Calculated properties

r2SCAN predicts that Ti₃CoPt (P2₁/m) has a density of states at the Fermi level with spin-orbit coupling of 0.67 per eV per atom and a cohesive energy per atom with spin-orbit coupling (SOC) of 5.27 eV per atom.

r2SCAN predicts that BaYCo4P4 (P4/mmm) has a magnetization M of 0.3 μ_B/atom.

r2SCAN predicts that La₅Rh₂Ga₅ (C2/m) has a La 5d partial density of states at the Fermi level per eV per La atom of 0.76, a La 4f partial density of states at the Fermi level per eV per La atom of 0.11, a Rh 4d partial density of states at the Fermi level per eV per Rh atom of 0.56, a Ga 4s partial density of states at the Fermi level per eV per Ga atom of 0.036 and a Ga 4p partial density of states at the Fermi level per eV per Ga atom of 0.66.

r2SCAN gives NaGaWO5 (C2/c) an average Bader volume of Na of 9.0 Å^3, an average Bader volume of Ga of 8.8 Å^3, an average Bader volume of W of 8.5 Å^3 and an average Bader volume of O of 15.2 Å^3.

r2SCAN+rVV10 gives Tl₂CuCl₂F₂ (Cmce) an electron density-of-states effective mass of 15 m_0, an effective density of states for electrons at T = 300 K of 1.4e+21 per cm³, an energy separation to the next conduction band of the same spin of 0.00 eV, a valence-band hole effective mass of 0.87 m_0, a hole density-of-states effective mass of 1.5 m_0 and a valence-band effective DOS at 300 K of 4.4e+19 per cm³.

r2SCAN predicts that Y₂NiIrIn₄ (Amm2) has a Drude plasma energy ħΩ_p of 3.71 eV, a √⟨v_F²⟩ of 4.49 ×10⁵ m/s, a product of electrical resistivity ρ and carrier mean free path λ of 17.4 ×10⁻¹⁶ Ω m², a min. plasma freq. of 3.12 eV, a maximum plasma energy ħω_p of 4.33 eV and a product of resistivity and electron mean free path along the most favourable axis of 13.7 ×10⁻¹⁶ Ω m².

r2SCAN+U+rVV10 gives KTlV₂Br₈ (R-3) a magnitude of ms(V) with SOC of 1.75 μB.

r2SCAN gives NbPd₅Al₄ (P4/mmm) a bulk modulus B of 179 GPa.

r2SCAN gives MgTiB₄ (P6/mmm) a mean atomic volume of 9 Å³ per atom.

r2SCAN+rVV10 gives Cs₂HgU₃S₈ (Cm) an average QTAIM charge of Cs of 0.83 e, an average QTAIM charge of Hg of -0.02 e, an average QTAIM charge of U of 2.16 e and an average QTAIM charge of S of -1.01 e.

r2SCAN gives SrPd₂SnBi (P4/nmm) a DOS at the Fermi level of 0.51 per eV per atom.

r2SCAN predicts that Ba2Pd4ZnSn3 (P-4m2) has a density of states at the Fermi level with spin-orbit coupling of 0.53 per eV per atom.

r2SCAN gives ZrCu₂Al₅ (I4/mmm) a Drude plasma energy ħΩ_p of 5.15 eV, a √⟨v_F²⟩ of 7.91 ×10⁵ m/s, a product of electrical resistivity ρ and carrier mean free path λ of 16.2 ×10⁻¹⁶ Ω m², a min. plasma freq. of 3.42 eV, a maximum plasma energy ħω_p of 5.82 eV and a product of resistivity and electron mean free path along the most favourable axis of 13.0 ×10⁻¹⁶ Ω m².

r2SCAN+U gives SrV2SbO8 (C2/m) an imaginary dielectric function ε2 (interband only) at 0.5 eV of 0.13, an imaginary dielectric function ε2 (interband only) at 0.75 eV of 0.71, an imaginary dielectric function ε2 (interband only) at 1 eV of 6.9, an imaginary dielectric function ε2 (interband only) at 1.25 eV of 3.6, an imaginary dielectric function ε2 (interband only) at 1.5 eV of 0.47 and an imaginary dielectric function ε2 (interband only) at 2 eV of 0.36.

r2SCAN shifted to the HSE06 gap gives KAsP₂O₈ (P-3) a refractive index at 589 nm (E ⊥ c) of 1.63 and a refractive index at 589 nm for light polarized along c of 1.68.

r2SCAN gives CaSiP₂ (P4₁2₁2) a 11 component of the elastic stiffness tensor in Voigt notation of 144 GPa, a 12 component of the elastic stiffness tensor in Voigt notation of 18.2 GPa, a 13 component of the elastic stiffness tensor in Voigt notation of 34.4 GPa, a 33 component of the elastic stiffness tensor in Voigt notation of 119 GPa, a 44 component of the elastic stiffness tensor in Voigt notation of 35.4 GPa and a 66 component of the elastic stiffness tensor in Voigt notation of 21.8 GPa.